Q: What does hybrid DFT (HSE06) give for C10H4I2O3 (No. 2)?
A: The calculated smallest direct band-gap energy E_g,dir is 3.11 eV, the calculated E_g^SOC is 2.95 eV and the calculated direct band gap with SOC is 3.03 eV.

Task: estimate the hybrid DFT (HSE06) result for V2SrO2F8 (No. 12).
Answer: calculated smallest direct band-gap energy E_g,dir 5.27 eV and calculated E_g^SOC 5.27 eV

Q: What does hybrid DFT (HSE06) give for Sr2YVO6 (C2/m)?
A: The calculated smallest direct band-gap energy E_g,dir is 3.00 eV and the calculated E_g^SOC is 3.00 eV.

Q: What does hybrid DFT (HSE06) give for Sn2IrRhTa2 (No. 6)?
A: The calculated smallest direct band-gap energy E_g,dir is 1.58 eV, the calculated E_g^SOC is 1.52 eV and the calculated direct band gap with SOC is 1.52 eV.

Q: What does hybrid DFT (HSE06) give for SnDyCsBr6 (No. 149) (remark: 4f levels left out)?
A: The calculated smallest direct band-gap energy E_g,dir is 4.18 eV, the calculated E_g^SOC is 3.95 eV and the calculated direct band gap with SOC is 3.95 eV.

Q: What does r²SCAN+rVV10 give for BaHoAgSe2S (Cmcm) (remark: 4f levels left out)?
A: The calculated smallest direct band-gap energy E_g,dir is 2.03 eV.

Q: What does hybrid DFT (HSE06) give for MgAcGeI (No. 166)?
A: The calculated smallest direct band-gap energy E_g,dir is 1.50 eV, the calculated E_g^SOC is 1.28 eV and the calculated direct band gap with SOC is 1.50 eV.

Q: What does hybrid DFT (HSE06) give for Co4AmO8 (C2/m)?
A: The calculated smallest direct band-gap energy E_g,dir is 0.73 eV.

Q: What does hybrid DFT (HSE06) give for TbPbKCl6 (No. 163) (remark: 4f levels left out)?
A: The calculated smallest direct band-gap energy E_g,dir is 5.71 eV.

Task: estimate the hybrid DFT (HSE06) result for SrBa2TeO6 (No. 148).
Answer: calculated smallest direct band-gap energy E_g,dir 5.41 eV, calculated E_g^SOC 5.29 eV and calculated direct band gap with SOC 5.41 eV

Q: What does DFT (r2SCAN) give for UGd2O6 (No. 71)?
A: The calculated smallest direct band-gap energy E_g,dir is 1.81 eV and the calculated E_g^SOC is 1.65 eV.

Q: What does hybrid DFT (HSE06) give for ordered Cs0.6Li0.4I (No. 44)?
A: The calculated smallest direct band-gap energy E_g,dir is 4.78 eV, the calculated E_g^SOC is 4.55 eV and the calculated direct band gap with SOC is 4.55 eV.